With GGA-PBEsol, we obtain for Ca2Rb2AsSb (space group P4mm) a lowest Γ-point phonon frequency excluding acoustic modes (imaginary reported as negative) of 41.51 cm-1, an orientationally averaged electronic relative permittivity ε_r,∞ of 6.155, an isotropic average of the lattice thermal conductivity tensor at 300 K of 1.086 W/m·K, a κ_lat ⊥ c at 300 K of 1.325 W/m·K, a lattice contribution to the c-axis thermal conductivity at 300 K of 0.609 W/m·K and a mean κ_lat of the monoisotopic crystal at T = 300 K of 1.099 W/m·K.

Calculations on BiZrZn (space group P4/nmm) with r²SCAN yield a density of states within about 0.4 eV of the Fermi energy of 0.448 states/eV per atom and a Γ-point frequency of the computational cell's topmost phonon branch of 235.2 cm-1.

Calculations on Mn3Cd3Se4Te2 (space group P3m1) (at the lattice parameters of Mg3Mn3Se4Te2) with HSE yield a highest spin moment of any atom of 4.569 μB.

With PBE0-1/3, we obtain for Al2InNP2 (space group Imm2) ((001) in-plane biaxial strain of +3%) a theoretical band gap E_g of 2.9 eV.

With r²SCAN, we obtain for SrInZn2Ga (space group Imm2) an electron-phonon interaction constant lambda of 0.419 and an average distance an electron travels between collisions at 300 K of 9.790 nm.

With r2SCAN+SOC, we obtain for Au2Zr (space group I4/mmm) a density of states within about 0.2 eV of the Fermi energy of 0.542 states/eV per atom.

With HSE12, we obtain for MnIn (space group P6/mmm) a lowest Γ-point phonon frequency excluding acoustic modes (imaginary reported as negative) of 52.36 cm-1.

With GGA-PBEsol, we obtain for Ti7MnGe4 (space group C2/m) a volume of 15 Å3/atom.

Calculations on RbKZn2Bi2 (space group P-3m1) with PET-OMat-S (machine-learned potential) yield a G_H of 13.20 GPa, a polycrystalline Young's modulus (Hill) of 32.06 GPa, a second-order elastic constant C11 of 56.08 GPa, a second-order elastic constant C12 of 14.86 GPa, a second-order elastic constant C13 of 4.43 GPa and a second-order elastic constant C33 of 25.28 GPa.

Calculations on Hg2Zn2SSe3 (space group P3m1) with Stillinger-Weber (force field) yield a lowest Γ-point phonon frequency excluding acoustic modes (imaginary reported as negative) of 35.83 cm-1.

With r²SCAN, we obtain for Ga3In3Sc2N8 (space group P3m1) a m_e* of 0.20 m0.

Calculations on Pb2RbCsF6 (space group Pm) with DD-r2SCANH yield a theoretical band gap E_g of 7.2 eV.

With PBEsol+SOC, we obtain for PdCu5 (space group R32) a density of states within about 0.2 eV of the Fermi energy of 0.347 states/eV per atom.

With HSE, we obtain for InGa5Sb4As2 (space group P1) a theoretical band gap E_g of 0.4 eV.

Calculations on Al7GaP8 (space group P3m1) with r²SCAN yield a formation energy of -0.7 eV per atom.

Calculations on CuAuSb2 (space group Amm2) with PET-OMat-S (machine-learned potential) yield a G_H of 20.28 GPa, a polycrystalline Young's modulus (Hill) of 55.12 GPa, a polycrystalline Poisson's ratio ν (Hill average) of 0.359, a polycrystalline longitudinal sound velocity of 3.239 km s⁻¹, a polycrystalline transverse sound velocity of 1.520 km s⁻¹ and a θ_D from elastic constants of 177.0 K.

With r²SCAN, we obtain for GaInCu2Se2S2 (space group Fmm2) (-0.75% axial strain in the [010] direction) a lattice constant a of 7.822 Å, a lattice constant b of 7.848 Å, a c of 11.13 Å, a density of 5.187 g/cm3, a mean distance to the closest neighbouring atom of 2.350 Å and a shortest bond length from Se to its first coordination sphere of 2.414 Å.

Calculations on CuNiRh (space group P4mm) with vdW-DF-cx (remark: doubtful: it includes the strain energy of another functional's geometry) yield a formation energy of 0.1 eV per atom.

Calculations on Y3As2 (space group R-3m) with HSE (remark: without LO-TO splitting) yield a highest optical phonon frequency at Γ of 208 cm-1.

Calculations on WMo2B6 (space group R-3m) with optB86b-vdW yield a density of states within about 0.4 eV of the Fermi energy of 0.419 states/eV per atom.

With HSE, we obtain for CaCuO2 (space group P4/mmm) (-0.75% uniaxial strain along [110]) a lowest Γ-point phonon frequency excluding acoustic modes (imaginary reported as negative) of 161.6 cm-1.

Calculations on Mg2HfO4 (space group Fd-3m) (at 4 GPa) with GGA-PBEsol (remark: without LO-TO splitting) yield a highest optical phonon frequency at Γ of 798 cm-1.

Calculations on Pb5GeSn4 (space group I-4m2) (at 4 GPa) with r²SCAN yield a density of states within about 0.2 eV of the Fermi energy of 0.148 states/eV per atom.

Calculations on Ti2Al (space group P63/mmc) with r²SCAN yield a lattice constant a of 4.543 Å, a c of 5.523 Å, a density of 4.128 g/cm3 and a mean distance to the closest neighbouring atom of 2.669 Å.

Calculations on SnAlAgS4 (space group I-4) (+1.6% biaxial (001) strain at constant perpendicular cell length) with r²SCAN yield an E_strain of 2.698 meV/atom and an avg. in-plane stress (+ = tension) of 1.081 GPa.

With r2SCAN+D3(BJ), we obtain for Zr3S4Te2 (space group P3m1) (-2% biaxial strain in the (0001) plane) a lattice constant a of 3.687 Å, a c of 18.77 Å, a density of 4.936 g/cm3, a mean distance to the closest neighbouring atom of 2.622 Å, a shortest bond length from Te to its first coordination sphere of 2.891 Å and a longest Te bond length in the first coordination shell of 2.893 Å.

With r²SCAN, we obtain for SnMnNa2S4 (space group I-4) (at the lattice parameters of Na2MnSnSe4) a Γ-point frequency of the computational cell's topmost phonon branch of 335.5 cm-1 and a highest spin moment of any atom of 4.429 μB.

Calculations on YZrSb2 (space group R-3m) with optB88-vdW yield a density of states within about 0.2 eV of the Fermi energy of 0.564 states/eV per atom and an average Fermi velocity of 4.591 10⁵ m/s.

With r²SCAN, we obtain for CdLiKS2 (space group P3m1) a lattice constant a of 4.195 Å, a c of 7.648 Å, a density of 3.171 g/cm3 and a mean distance to the closest neighbouring atom of 2.644 Å.

Calculations on Cu4Pt (space group I4/m) with HSE yield a volume of 13 Å3/atom.

Calculations on alpha-anhydrous beryllium sulfate (at 1.5 GPa) with GGA-PBEsol yield a theoretical lowest direct band-gap energy E_dir of 7.389 eV.

Calculations on Fe2Co2PtNi (space group P4/mmm) with PET-OMat-S (machine-learned potential) yield a bulk modulus B of 178 GPa.